Simulation summary

P4mm PbTiO3(001) slab between two RuO2-terminated SrRuO3(001) electrodes held at the same potential, 17 cation planes thick, ending in PbO, cubic perovskite SrRuO3 strained to fit the film, abrupt single-domain model, with Sr in place of all the outermost cations at its top interface
functional: PBEsol with a finer k-mesh on r2SCAN+rVV10 geometries
remark: not checked against measurements
energy difference between polarization states (up minus down): -0.10 J/m^2

fully oxygen-covered TiN(111), with the O adatoms extending the N sublattice and a third of them carrying H, C atom (in C3H9Si; bonded to 3 H and Si; one of 3 alike) of the adsorbed product of the step O-H* + SiMe3(NMe2) → O-SiMe3* + HNMe2, coverage = 1.08/nm2
functional: RPBE ΔSCF on r2SCAN+rVV10 geometries
remark: its lab check passed, but had no case like this; an idealized termination; the product may have lower forms; the hole is probably overscreened in this small cell
binding energy of the C 1s photoemission line (zero at the Fermi level, calibrated using one measured line): 284.52 eV

polar orthorhombic (space group No. 29) HfO2 co-substituted with Al (12.5% of cation sites) and Ge (6.25% of cation sites) plus compensating O-site vacancies (3.12% of O sites), zero pressure, single Hf26Al4Ge2O62 SQS realization, uniform (no nucleation or domain walls) switching through the tetragonal phase
functional: HSE06 on r2SCAN+rVV10 geometries
remark: the polar phase is strongly distorted; the tetragonal structure is distorted
calculated bandgap (at the transition state): 5.16 eV

gaseous Ga(SiH3)3⁺, doublet, cation of: tris(silyl)gallium
functional: ωB97X-D3(BJ)
zero-point energy: 2.029 eV

a single Ru adatom on Ir(111) under 3% of biaxial compression
functional: PBEsol
remark: not checked against measurements
minimum activation energy for surface diffusion by hopping: 0.212 eV

oxygen vacancy in amorphous indium–gallium–zinc oxide (In:Ga:Zn atomic ratio 3:1:2), Fermi level at the conduction band edge, relative to ½O2
functional: HSE06
remark: a learned potential made the glass; not checked against measurements; some of its traps are shallow in r2SCAN, and may ionise in a larger cell
standard deviation of the defect formation energy across sites (q = 0): 0.38 eV

cubic scandium sesquioxide in Ia-3, O monovacancy, charge 0, atom: O with 4 Sc at 2.10 to 2.14 Å, 2.7 Å from the defect
functional: PBEsol ΔSCF on r2SCAN geometries
remark: such values missed their lab check
binding-energy shift of the O 1s photoemission peak from its position in the defect-free material: 0.01 eV

niobium tin carbide MAX phase, after r2SCAN structural relaxation
functional: r2SCAN
resistivity–mean free path product for transport along a, constant-λ approximation: 9.79 ×10⁻¹⁶ Ω m²
ρλ along the c axis at constant λ: 18.1 ×10⁻¹⁶ Ω m²
resistivity times electron mean free path (same λ for all states, from the directional mean of the conductivity): 11.6 ×10⁻¹⁶ Ω m²